Crystal  System  Functional  Remark  Result
clean W(110)  reaction AlMe2(OiPr) → AlMe(OiPr)* + Me* (dissociative adsorption), A = 1.13 nm² per surface cell  r²SCAN+rVV10  this method missed its lab check on barriers; no saddle was found; the barrier from the intact adsorbed state is unknown  forward barrier from the beginning of the reaction path 0.00 eV
wurtzite GaN with Lu on 33.3% of the cation sites  (0001) film at 0% biaxial strain, one quasi-random Ga32Lu16N48 cell, uniform polarization reversal through the layered hexagonal structure  PBEsol  the same calculation in r2SCAN+rVV10 missed its lab check; real films switch at far lower fields  intrinsic coercive field from the maximum slope of the switching path, forward 26.4 MV/cm; theoretical intrinsic coercivity from the steepest slope of the polarization-reversal path, backward 26.5 MV/cm
CuAu-I Ga$_{0.5}$Al$_{0.5}$As  Pd$_{\mathrm{i}}$ defect, ordered compound, μ$_i$ set to the pure elements  HSE06  a lower state may be missing; a hybrid suits this metal reservoir poorly; not checked against measurements  formation energy with the Fermi level at midgap 0.65 eV; ground-state defect charge for E$_F$ − E$_V$ = E$_g$/2 0.00 e; formation energy E$_f$ of the defect with charge +1 for a Fermi level at the top of the valence band 0.57 eV; formation energy E$_f$ of the defect with charge 0 for a Fermi level at the top of the valence band 0.65 eV
cubic indium oxide  Hf$_{\mathrm{In}}$–F$_{\mathrm{i}}$ center, charge +1, spin 1/2, on the In site with 6 O at a mean 2.19 Å, about C1 symmetry, nucleus: In with 6 O at 2.11 to 2.24 Å, 4.61 Å from the atom with the most spin  DD-PBE0 on HSE06 geometries  a lower, rearranged state exists  e²Qq/h of ¹¹⁵In 110 MHz; spin-up minus spin-down electron count in the atom's Voronoi cell 0.000 electrons
amorphous InGaZnO4  In atom (bonded to 4 O and 1 H; to 4 O without the defect; 1.81 Å from the defect) at an O vacancy with one H 3.5 Å away (charge -1; as H on metal; the missing O was bonded to 3 In and 1 Ga; the metals nearest to the vacant site are In at 1.6 Å, In at 1.8 Å, In at 2.2 Å, Zn at 3.5 Å and Ga at 3.6 Å)  r2SCAN  such values missed their lab check, which had only other elements; a learned potential made the glass; metals trap two of the electrons, and in HSE06 such forms are almost never as stable as charge +1  ¹¹⁵In quadrupolar coupling constant C_Q -189 MHz; EFG tensor asymmetry 0.25
restructured α-cristobalite-phase SiO$_2$(101) with NH$_2$ present, after adsorbing 2.5 HF per square nanometre  surface area of 1.63 nm² per cell  RPBE//r²SCAN+rVV10  the surface is metastable, as it has a lower form  E$_{vac}$(modified) − E$_{vac}$(unmodified), each relative to the potential deep in the slab 0.85 eV
Mn monomer on monolayer MoSe$_2$  -  r²SCAN+rVV10  this method missed its lab check on metal adatoms  energy of adsorption from the free atom (negative for stable adsorption) -0.880 eV
amorphous indium gallium zinc oxide with an atomic ratio of In:Ga:Zn = 2:3:1  In atom (bonded to 5 O and 1 H; to 5 O without the defect; 2.01 Å from the defect) at an O vacancy holding one H (charge -1; as H on metal; the missing O was bonded to 1 In and 2 Ga; nearest metals In at 1.8 Å, Ga at 1.8 Å, Ga at 2.4 Å, Zn at 2.8 Å and In at 2.9 Å)  r2SCAN  such values missed their lab check, which had only other elements; a learned potential made the glass; metals trap two of the electrons, and in HSE06 such forms are almost never as stable as charge +1  ¹¹⁵In quadrupolar coupling constant C_Q 112 MHz; EFG tensor asymmetry 0.51